Zn3RhSe4 (space group P-43m, cubic) was studied in DFT (r2SCAN), where its net magnetic moment μ equals 0.0 Bohr magnetons per atom.
Within r²SCAN+rVV10, Cd3ZnTe2Se2 (space group Pmn21, orthorhombic) is found to have a B_0 of 50 GPa.
Sb_Te in Rb3TlCu2Nb2O2Te6 (space group P21, monoclinic) was studied in r²SCAN, against HSE06's band edges, where its deepest defect level measured from the nearest band edge equals 0.77 eV and its acceptor ionization energy equals 0.77 eV.
Within DFT (r2SCAN), Rb2Ir2PtGe3 (space group P-42m, tetragonal) is found to have a ρ of 7.39 g/cm3, an E_compound − E_competing phases of -1 meV/atom, a cohesive energy E_c of 4.55 eV per atom and a DOS(E_F) of 0.27 per eV per atom.
The (001) surface of titanium tritelluride (TiTe3) (space group P21/m, monoclinic) was studied in vdW-DF-cx, where its surface energy σ equals 0.2 J m⁻².
Within r²SCAN+U, alpha-Mn2V2O7 (space group P-1) is found to have an E_form of -2.3 eV per atom.
MoHg7As7P6 (space group R3) was studied in hybrid DFT (HSE06), where its calculated smallest direct band-gap energy E_g,dir equals 0.73 eV.
Within r²SCAN+rVV10, SrY4Ga5 (space group Cmcm, orthorhombic) (remark: the magnetic order is undecided) is found to have a net magnetic moment μ of 0.1 Bohr magnetons per atom.